With DFT (LDA), we obtain for NiAs-type beryllium selenide (remark: doubtful: it includes the strain energy of another functional's geometry) an energy difference ΔE with respect to the zincblende phase of 452.4 meV/atom.
Calculations on Ge2Si (space group C2/m) (-0.5% biaxial strain in the (010) plane) with Tersoff (force field) yield a volume per atom of 21.5 Å³ per atom.